SnZnSe in P3m1; AM05; mean atomic volume 21.8 Å3/atom
HgP2 in I4122; r²SCAN; ΔH_f 0.03 eV per atom
In3CuP2Se2 in P-4m2; GGA-PBEsol; lowest zone-center optical phonon frequency (negative if imaginary) 46.88 1/cm
CoIrRuNb in Pmmm, under an applied pressure of 3 GPa; HISS; mean atomic volume 13.3 Å3/atom
ordered Ga0.5Al1.5NP in P3m1; r²SCAN; mean atomic volume 15.3 Å3/atom
Ga4Pb3SrO10 in P1; GGA-PBEsol; bulk modulus B_0 121 GPa
W3Te5Se in Cm; rVV10; bulk modulus B_0 41 GPa
CaLa2Zn in P4mm; GGA-PBEsol (remark: without LO-TO splitting); ω_max(Γ) 154 1/cm
Pd3CaB in P4mm; HSE (remark: without LO-TO splitting); ω_max(Γ) 482 1/cm
NaLi2ScP2 in P-3m1; PET-OMat-S (machine-learned potential); maximum zone-centre vibrational frequency of the computational cell 485.4 1/cm
Cu3InC in Pm-3m; GGA-PBEsol; bulk modulus B_0 144 GPa
Sr2TeBr2 in C2/m; HSE06+D3(BJ); calculated band-gap energy 3.58 eV